Calculated properties

* NiCo₂SnO₆ [Pc]: r2SCAN+U+rVV10 net moment 0.00 μB per atom
* V₂MoO₅ [C2/m]: r2SCAN+U (remark: the magnetic order is undecided) net moment 0.00 μB per atom
* Ag₂Ta₂Se₅ [P1]: r2SCAN+rVV10 net moment 0.00 μB per atom
* CdTlAs [R-3m]: r2SCAN meta-GGA net moment 0.00 μB per atom
* CoMoF₇ [P1]: r2SCAN+U+rVV10 (remark: the magnetic order is undecided) net moment 0.00 μB per atom
* Fe₂₁Al₉O₄₀ [C2]: r2SCAN+U net moment 0.07 μB per atom
* Nb3MnP4 [P63/mmc]: r2SCAN+rVV10 net moment 0.00 μB per atom
* AgSbS₂ [R-3m]: r2SCAN meta-GGA net moment 0.00 μB per atom
* Fe3GaO4F4 [P21/m]: r2SCAN+U net moment 0.42 μB per atom
* GaSnSb [P6₃mc]: r2SCAN+rVV10 net moment 0.00 μB per atom
* YCrMoN₄ [Cm]: r2SCAN meta-GGA (remark: the magnetic order is undecided) net moment 0.42 μB per atom
* Sc6Ni8Pt8Si7 [Fm-3m]: r2SCAN meta-GGA (remark: the magnetic order is undecided) net moment 0.04 μB per atom